Compound	Space group	Functional	θCW [K]
La2GeRuO8	C2, monoclinic	r²SCAN	-75
MgVO2	Fd-3m, cubic	r²SCAN	-1510